{"compound": "Rh(CH2CHCHCH2)Cp adsorbed on Rh(211) precovered with 1.7 (Cp) per nm²", "system": "surface cell area 1.78 nm²", "method": "rev-vdW-DF2", "remark": "the search may have missed a lower arrangement of the layer", "shortest rhodium-rhodium bond from adsorbate to surface [Å]": 2.62, "shortest C-Rh distance (adsorbate C, surface Rh) [Å]": 2.12, "longest C-C bond length in the adsorbate [Å]": 1.47, "length of the longest Rh-C bond within the adsorbed species [Å]": 2.32}